DFT results

A neutral W vacancy (site 2 of 3) in W3MoO12 in P4mm (32-atom cell, from the pure elements) was studied in PET-OMAD-S (machine-learned potential), where its formation energy equals 19.20 eV.